First-principles data

Crystal & Symmetry & Case & Functional & Remark & Result \\
\hline
hexagonal La2O3 & P-3m1 & vacancy of La, charge -2, spin 1/2, about Cs symmetry, nucleus: O with 4 La at 2.36 to 2.55 Å and 1 O at 2.41 Å, part of the defect, 2.41 Å from the atom with the most spin & PBEsol on HSE06 geometries & this charge is never the stable one; the state is in doubt & isotropic ¹⁷O HFCC -26.4 MHz; anisotropic part b of the ¹⁷O hyperfine interaction (A∥ = a$_{iso}$ + 2b) -47.5 MHz; ¹⁷O quadrupole coupling constant -5.38 MHz; spin-up minus spin-down electron count in the atom's Voronoi cell 0.315 electrons \\
anatase TiO2 & I41/amd & N on O's site, charge 0, spin 1/2, about C2v symmetry, nucleus: O with 3 Ti at 1.92 to 2.00 Å, 2.52 Å from the atom with the most spin, mean of 2 alike & DD-PBE0 on HSE06 geometries & this charge is never the stable one & isotropic ¹⁷O HFCC -1.40 MHz; anisotropic part b of the ¹⁷O hyperfine interaction (A∥ = a$_{iso}$ + 2b) -2.45 MHz; ¹⁷O quadrupole coupling constant -1.13 MHz; spin-up minus spin-down electron count in the atom's Voronoi cell 0.016 electrons \\
monoclinic hafnium oxide & P2$_{1}$/c & oxygen vacancy defect (Vac$_{\mathrm{O}}$), charge +1, spin 1/2, on the O site with 3 Hf at a mean 2.08 Å, about C1 symmetry, nucleus: O with 4 Hf at 2.11 to 2.31 Å, 4.41 Å from the atom with the most spin & hybrid DFT (HSE06) & - & isotropic ¹⁷O HFCC -13.0 MHz; anisotropic part b of the ¹⁷O hyperfine interaction (A∥ = a$_{iso}$ + 2b) -4.32 MHz; ¹⁷O quadrupole coupling constant -0.72 MHz; quadrupolar asymmetry parameter η$_{Q}$ 0.88; spin-up minus spin-down electron count in the atom's Voronoi cell 0.067 electrons; PAW-sphere s spin population of the atom 0.001 electrons \\
alpha-quartz silica & P3$_{2}$21 & silicon interstitial (Si$_{\mathrm{i}}$), charge +3, spin 1/2, about C1 symmetry, nucleus: O with 2 Si at 1.58 to 1.67 Å, 1.58 Å from the atom with the most spin & hybrid DFT (HSE06) & this charge is never the stable one & isotropic ¹⁷O HFCC -75.9 MHz; anisotropic part b of the ¹⁷O hyperfine interaction (A∥ = a$_{iso}$ + 2b) -9.10 MHz; ¹⁷O quadrupole coupling constant -5.18 MHz; quadrupolar asymmetry parameter η$_{Q}$ 0.34; spin-up minus spin-down electron count in the atom's Voronoi cell 0.047 electrons; PAW-sphere s spin population of the atom 0.008 electrons \\
bixbyite In2O3 & Ia-3 & Zn on In's site, charge 0, spin 1/2, on the In site with 6 O at a mean 2.19 Å, about C2 symmetry, nucleus: O with 1 Zn at 2.10 Å and 3 In at 2.22 to 2.42 Å, with the most spin, mean of 2 alike & DD-PBE0 on HSE06 geometries & a lower, rearranged state exists & isotropic ¹⁷O HFCC -49.6 MHz; anisotropic part b of the ¹⁷O hyperfine interaction (A∥ = a$_{iso}$ + 2b) -69.5 MHz; ¹⁷O quadrupole coupling constant -7.71 MHz; spin-up minus spin-down electron count in the atom's Voronoi cell 0.442 electrons \\
cubic yttrium oxide & - & yttrium vacancy defect (Vac$_{\mathrm{Y}}$), charge +1, spin 1, on the Y site with 6 O at a mean 2.28 Å, about C1 symmetry, nucleus: O with 3 Y at 2.15 to 2.23 Å, 3.14 Å from the atom with the most spin & DD-PBE0 on HSE06 geometries & the state is in doubt & isotropic ¹⁷O HFCC -3.12 MHz; anisotropic part b of the ¹⁷O hyperfine interaction (A∥ = a$_{iso}$ + 2b) -3.64 MHz; spin-up minus spin-down electron count in the atom's Voronoi cell 0.042 electrons \\
sapphire (alumina) & - & complex formed by carbon substituting for aluminum and an oxygen interstitial (C$_{\mathrm{Al}}$–O$_{\mathrm{i}}$), charge 0, spin 1/2, about C1 symmetry, nucleus: O with 3 Al at 1.82 to 1.88 Å and 1 O at 1.84 Å, with the most spin & PBEsol on HSE06 geometries & this charge is never the stable one & isotropic ¹⁷O HFCC -68.0 MHz; anisotropic part b of the ¹⁷O hyperfine interaction (A∥ = a$_{iso}$ + 2b) -84.8 MHz; ¹⁷O quadrupole coupling constant -5.99 MHz; spin-up minus spin-down electron count in the atom's Voronoi cell 0.497 electrons \\
B4 zinc oxide & - & arsenic substituting for oxygen (As$_{\mathrm{O}}$), charge +1, spin 1, about C1 symmetry, nucleus: O with 4 Zn at 1.92 to 1.99 Å, 3.31 Å from the atom with the most spin & DD-PBE0 on HSE06 geometries & - & isotropic ¹⁷O HFCC -7.68 MHz; anisotropic part b of the ¹⁷O hyperfine interaction (A∥ = a$_{iso}$ + 2b) -4.13 MHz; ¹⁷O quadrupole coupling constant -1.10 MHz; spin-up minus spin-down electron count in the atom's Voronoi cell 0.048 electrons \\
ordered Hf$_{0.5}$Zr$_{0.5}$O$_{2}$ & Pc & complex formed by an oxygen interstitial and an oxygen interstitial (O$_{\mathrm{i}}$–O$_{\mathrm{i}}$), polar orthorhombic phase, Hf and Zr in alternate (001) planes, charge -1, spin 1/2, about C1 symmetry, nucleus: O with 1 O at 1.43 Å, 2 Zr at 2.09 to 2.14 Å and 1 Hf at 2.69 Å, part of the defect, 3.09 Å from the atom with the most spin & DD-PBE0 on HSE06 geometries & this charge is never the stable one & isotropic ¹⁷O HFCC 0.09 MHz; anisotropic part b of the ¹⁷O hyperfine interaction (A∥ = a$_{iso}$ + 2b) -0.35 MHz; ¹⁷O quadrupole coupling constant -17.5 MHz; spin-up minus spin-down electron count in the atom's Voronoi cell 0.000 electrons \\
IGZO (InGaZnO$_{4}$) & P2/m & complex formed by tin substituting for gallium and a zinc vacancy defect (Sn$_{\mathrm{Ga}}$–Vac$_{\mathrm{Zn}}$), Ga and Zn ordered in rows, charge 0, spin 1/2, about C1 symmetry, nucleus: O with 1 Zn at 2.01 Å and 3 In at 2.14 to 2.18 Å, 2.72 Å from the atom with the most spin & r2SCAN on HSE06 geometries & this charge is never the stable one; in a test radical the isotropic part was over 25% off the all-electron value & isotropic ¹⁷O HFCC -4.14 MHz; anisotropic part b of the ¹⁷O hyperfine interaction (A∥ = a$_{iso}$ + 2b) -12.5 MHz \\
rutile germanium dioxide & P4$_{2}$/mnm & germanium vacancy defect (Vac$_{\mathrm{Ge}}$), charge -3, spin 1/2, about C1 symmetry, nucleus: O with 2 Ge at 1.91 to 1.92 Å, with the most spin & PBEsol on HSE06 geometries & - & isotropic ¹⁷O HFCC -18.4 MHz; anisotropic part b of the ¹⁷O hyperfine interaction (A∥ = a$_{iso}$ + 2b) -80.1 MHz; ¹⁷O quadrupole coupling constant -5.41 MHz; spin-up minus spin-down electron count in the atom's Voronoi cell 0.546 electrons \\
rock-salt magnesium oxide & - & magnesium vacancy defect (Vac$_{\mathrm{Mg}}$), charge -1, spin 1/2, about C4v symmetry, nucleus: O with 6 Mg at 2.08 to 2.15 Å, 2.93 Å from the atom with the most spin, mean of 4 alike & r2SCAN on HSE06 geometries & HSE06, which gave the structure, may spread the hole too far; in a test radical the isotropic part was over 25% off the all-electron value & isotropic ¹⁷O HFCC -3.55 MHz; anisotropic part b of the ¹⁷O hyperfine interaction (A∥ = a$_{iso}$ + 2b) -5.49 MHz \\